DFT results

According to a photovoltaic cell's simulation (drift-diffusion, with HSE06's gap and AMSET on r2SCAN's bands), KSmO2 (space group R-3m, #166) has a cell efficiency under the laser at 405 nm of 0.00 %.
According to a photovoltaic cell's simulation (drift-diffusion, with HSE06's gap and AMSET on r2SCAN's bands), K2ZnSiTe4 (space group I-42m) has a cell efficiency under the laser at 405 nm of 30.3 %, a fill factor under the laser at 405 nm of 84 %, a short-circuit current per watt under the laser at 405 nm of 325 mA/W and an open-circuit voltage under the laser at 405 nm of 1.11 V.
At the a photovoltaic cell's simulation (drift-diffusion, with HSE06's gap and AMSET on r2SCAN's bands) level, Ag2BeSiTe4 (space group I-4) shows a cell efficiency under the laser at 405 nm of 31.3 %, a fill factor under the laser at 405 nm of 85 %, a short-circuit current per watt under the laser at 405 nm of 326 mA/W and an open-circuit voltage under the laser at 405 nm of 1.13 V.
At the a photovoltaic cell's simulation (drift-diffusion, with G0W0's gap and AMSET on r2SCAN's bands) level, monoclinic Ga2Se3 (light: 405, lifetime: 1, gap: G0W0, bands: semilocal) shows a cell efficiency under the laser at 405 nm of 56.1 %, an open-circuit voltage under the laser at 405 nm of 1.96 V, a short-circuit current per watt under the laser at 405 nm of 324 mA/W and a fill factor under the laser at 405 nm of 88 %.